First-principles data

formula & symmetry & case & theory & substitution energy [eV] \\
\hline
NaCrSe2 & P-3m1, #164 & Mn_Cr defect, site fraction 1/9 & r2SCAN & 0.5 \\